Calculated properties

r2SCAN+rVV10 predicts that PbSb2Te4 [#166] has a mean phonon frequency (Pb) of 58 cm-1, a mean phonon frequency (Sb) of 86 cm-1 and a mean phonon frequency (Te) of 89 cm-1.

HSE06+SOC predicts that electrons in Sr2LaGaO5 [Fmmm] has a Seebeck coefficient at 900 K (doping 1e+18 per cm³) of -736 μV/K, a Seebeck coefficient at 900 K (doping 1e+19 per cm³) of -538 μV/K, a Seebeck coefficient at 900 K (doping 1e+20 per cm³) of -339 μV/K and a Seebeck coefficient at 900 K (doping 1e+21 per cm³) of -140 μV/K.

r2SCAN gives AgO8P2Pd2 [#70] a vibrational free energy (50 K) of 82 meV/atom, a vibrational free energy (100 K) of 80 meV/atom, a vibrational free energy (200 K) of 71 meV/atom, a vibrational free energy (298 K) of 55 meV/atom, a vibrational free energy (600 K) of -26 meV/atom and a vibrational free energy (1000 K) of -187 meV/atom.

PBEsol predicts that Co3NiPt4 [#139] has an electron phonon coupling lambda (carriers by spin, minority) of 0.46 and a transport electron phonon coupling (carriers by spin, minority) of 0.50.

r2SCAN predicts that InIr2Nb2Sb [#122] has a vibrational free energy (50 K) of 30 meV/atom, a vibrational free energy (100 K) of 27 meV/atom, a vibrational free energy (200 K) of 8 meV/atom, a vibrational free energy (298 K) of -21 meV/atom, a vibrational free energy (600 K) of -154 meV/atom and a vibrational free energy (1000 K) of -389 meV/atom.

r2SCAN+rVV10 gives BiCa2NSr [#123] a rms displacement at 298 K (N, c) of 0.081 Å and a rms displacement at 298 K (N, perpendicular to c) of 0.086 Å.

r2SCAN+SOC predicts that positive charge carriers (holes) in MgMoO4·H2O [#2] (remark: The holes are so heavy that they may hop rather than move in bands, which the calculation assumes) has a Seebeck coefficient at 600 K (doping 1e+18 per cm³) of 850 μV/K, a Seebeck coefficient at 600 K (doping 1e+19 per cm³) of 651 μV/K, a Seebeck coefficient at 600 K (doping 1e+20 per cm³) of 453 μV/K and a Seebeck coefficient at 600 K (doping 1e+21 per cm³) of 255 μV/K.

r2SCAN gives monoclinic lanthanum vanadate (at 300 K) a lattice thermal conductivity within one 100 nm grain (a) of 2.3 W/(m K), a lattice thermal conductivity within one 100 nm grain (b) of 1.8 W/(m K) and a lattice thermal conductivity within one 100 nm grain (c) of 2.0 W/(m K).

r2SCAN+rVV10 gives mitrofanovite Pt3Te4 (at 300 K) a median free path (heat carriers) of 52 nm, a median speed (heat carriers) of 1.7 km/s and a median lifetime (heat carriers) of 25 ps.

r2SCAN+rVV10 predicts that AgNbRb2S4 [#70] (at 300 K) has a median free path (heat carriers) of 4.1 nm, a median speed (heat carriers) of 1.5 km/s and a median lifetime (heat carriers) of 3.3 ps.

PBEsol+U predicts that LTO La2NiO4 has a highest polar longitudinal frequency of 671 cm-1.

r2SCAN+rVV10 predicts that Mg5MnSb4 [#156] has a mean on site force constant (Mg) of 59 N/m, a mean on site force constant (Mn) of 70 N/m and a mean on site force constant (Sb) of 95 N/m.

r2SCAN gives Ba2CuZnO2Se2 [P3m1] (at 300 K) a frequency below which heat is carried (50%) of 45 cm-1 and a frequency below which heat is carried (90%) of 113 cm-1.

r2SCAN+rVV10 predicts that Ba2F2Se3Sn [#62] has a rms displacement at 298 K (Ba, a) of 0.095 Å, a rms displacement at 298 K (Ba, b) of 0.105 Å, a rms displacement at 298 K (Ba, c) of 0.095 Å, a rms displacement at 298 K (Sn, a) of 0.103 Å, a rms displacement at 298 K (Sn, b) of 0.095 Å and a rms displacement at 298 K (Sn, c) of 0.110 Å.

r2SCAN+rVV10 gives AgBaLaS3 [#62] a vibrational free energy (50 K) of 28 meV/atom, a vibrational free energy (100 K) of 23 meV/atom, a vibrational free energy (200 K) of 1 meV/atom, a vibrational free energy (298 K) of -32 meV/atom, a vibrational free energy (600 K) of -177 meV/atom and a vibrational free energy (1000 K) of -428 meV/atom.

r2SCAN+U predicts that Al2GaO6V [#146] (at 300 K) has a lattice thermal conductivity (a) of 11 W/(m K), a lattice thermal conductivity (b) of 11 W/(m K) and a lattice thermal conductivity (c) of 13 W/(m K).